DFT results

- Li₂OsBr₆ (P3̄1m, No. 162): r2SCAN+rVV10 exfoliation energy per unit area 12.5 meV Å⁻², exfoliation energy per atom 51 meV per atom, exfoliation energy for a more favorable stacking order 13.7 meV Å⁻², monolayer ionization potential 6.22 eV